DFT results

Crystal  Symmetry  Functional  Energy of mixing from InGaAsSb and InAlAsSb in the P3m1 structure [meV/atom]
In3Al2GaAs3Sb3  P31m  PBE0  0.693